{"formula": "hydroxylated monoclinic HfO2(-111), with 2.3 terminal OH and 2.3 bridging OH per nm²", "case": "surface Hf atom (bonded to 6 O, and to N of the adsorbate; 1.8 Å below the adsorbate-free surface's top heavy atom; one of 2 alike) beside reacted Hf(NMe2)4 (split into C6H18HfN3 (on Hf and O) and C2H7N (with H from the slab, with no bond to the surface)), coverage 0.76 per nm²", "xc": "r²SCAN ΔSCF on r²SCAN+rVV10 geometries", "remark": "its lab check passed, but had no case like this; its calibration, in a metal, may not carry over; other products may be lower; less sure for a transition metal in a compound", "binding energy E_b of the hafnium 4f7/2 level with respect to the vacuum level of the surface without adsorbates (calibrated to one measured line) [eV]": 21.29}